DFT results

Compound  Space group  Case  Theory  Result
MnCr2Se4  No. 2  -3% (001) biaxial strain  r²SCAN  theoretical band gap 0.68 eV
HfZrMoRh  P4mm  -  r²SCAN  cell volume per atom 17.8 Å^3/atom
Ga4NP2As  No. 25  -  HSE  theoretical band gap 0.95 eV
Al2AsSb  No. 156  -3.6% equibiaxial strain in (10-10), other strain components zero  HSE  theoretical band gap 0.88 eV